Simulation summary

At the PBEsol level, a (101)-oriented surface of Mn3B2 (P4/mbm) (5.1 Å thick layer) shows a net magnetic moment μ of 0.84 μB/atom.
According to optB88-vdW, ZrPt2S2Se4 (Cm) has a harmonic mean of the directional hole effective masses of 1.294 m_e.
According to r²SCAN+rVV10, Sc2InSe (P6_3/mmc) has a density of states within about 0.4 eV of the Fermi energy of 0.555 states/eV per atom.
According to r²SCAN, a (111)-oriented surface of L12 ScRh3 (9.0 Å thick layer) has a mean NN distance of 2.703 angstrom, a z_max − z_min of the slab's atomic positions of 6.623 angstrom and a closest atom–atom distance of 2.688 angstrom.
According to r²SCAN, the (110) surface of NiBiO4 (I41md) (7.1 Å film) has a surface energy per unit area of 0.85 J/m^2.
At the r²SCAN level, a neutral Li interstitial defect in ordered Hf0.25Zr0.75O2 (I-42m) (24-atom supercell) shows a cell spin magnetic moment of 1 μ_B, a largest atomic spin magnetic moment of 0.148 μ_B and a 50th-percentile optical transition energy of 2.336 eV.
According to rVV10, a two-dimensional crystal of MoSSe (Pnnm) (1-layer-thick film) has an effective mass of electrons of 0.51 m_e.
According to PET-OMat-S (machine-learned potential), AuCu4Ag2In2 (C2/m) has a ΘD (elastic) of 194.4 K.
At the AM05 level, TiCoNiCu (P4mm) shows a density of states within about 0.2 eV of the Fermi energy of 0.552 states/eV per atom, a mean Fermi velocity ⟨vF⟩ of 1.873 10⁵ m/s and a largest atomic spin magnetic moment of 0.115 μ_B.
According to rev-vdW-DF2, S at the As position in chalcopyrite CdGeAs2 (I-42d) (1 out of 16) has a substitution energy of -0.32 eV.
At the PBEsol level, Ti4NbGa3 (I4/mmm) shows a formation energy per atom of -0.45 eV per atom.
According to r²SCAN+D4, a two-dimensional crystal of ordered GaSe0.5S0.5 (Cm) (1-layer-thick film) has a calculated E_gap of 2.68 eV.
At the PBE0 level, a neutral Cd vacancy (site 1 of 2) in MgCd2Zn5O8 (Pm) (32-atom cell) (remark: doubtful) shows a calculated largest energy gap near the Fermi level of 1.452 eV.
At the HSE06 level, Zr2PtGa3 (P6_3/mmc) shows a density of states within about 0.4 eV of the Fermi energy of 0.586 states/eV per atom.
According to HSE06, Ge at the Sb position (next to 3 Ga and 1 In) in ordered In0.125Ga0.875P0.75Sb0.25 (Pm) (1 out of 4) has a calculated largest energy gap near the Fermi level of 0.606 eV and a calculated ε(lowest unoccupied) − ε(highest occupied) of 0.000 eV.
According to r²SCAN+SOC, Bi substituting for Sn in Au4Sn3 (I-43d) (1 in 12) has a substitution energy of 0.22 eV.
According to SevenNet-l3i5+D3(BJ) (machine-learned potential), PbHf2ZrO7 (P2_1/m) has a mixing enthalpy with respect to P21/m PbZr3O7 and P21/m PbHf3O7 of -1.697 meV atom⁻¹.
According to r²SCAN+D3(BJ), a (11-20)-oriented surface of Ca2MgO3 (P-3m1) (4.9 Å thick layer) has a surface energy per unit area of 2.03 J/m^2.
At the rev-vdW-DF2 level, a two-dimensional crystal of ordered In0.5Ga0.5S0.75Se0.25 (Cm) (1-layer-thick film) shows a formation energy per atom of -0.56 eV per atom.
At the AM05 level, YZr3Cu2 (P4mm) shows a density of states within about 0.4 eV of the Fermi energy of 0.898 states/eV per atom.
According to r²SCAN, Sn at the In position in ordered In0.25Al0.75P0.75Sb0.25 (Pmm2) (1 out of 4) has a unit-cell edge length a of 4.052 angstrom, a b of 4.096 angstrom, a length of lattice vector c of 11.48 angstrom, a mean dopant–neighbour distance over the 4 closest atoms of 2.571 angstrom and a relative change in volume per atom of 0.158 %.
At the rVV10 level, a two-dimensional crystal of H3CdSI3 (P1) (1-layer-thick film) shows a calculated E_gap of 2.59 eV.
At the PBEsol level, Pt at the Cu position in Au2CuSn3 (P2_1/m) (1 out of 4) shows a density of states within about 0.4 eV of the Fermi energy of 0.350 states/eV per atom.
According to LDA, a (001)-oriented surface of SrMgGe3 (Cmcm) (4.0 Å thick layer) (remark: doubtful) has a density of states within about 0.2 eV of the Fermi energy of 0.392 states/eV per atom.